Calculations on LaRhIn(10-10) surface (space group P-62m, no. 189) (t_film = 19.6 Å) with PBEsol yield a work function of 2.95 eV.

With r²SCAN+SOC, we obtain for the (111) surface of CaTl3 (space group Pm-3m) (16.5 Å film) a work function of 3.57 eV.

Calculations on NbRuRhAl(110) surface (space group P4mm, no. 99) (t_film = 6.3 Å) with r2SCAN yield a work function of 4.53 eV.

With r²SCAN+SOC, we obtain for MgZrPdAg(110) surface (space group F-43m, no. 216) (t_film = 4.6 Å) a work function of 4.01 eV.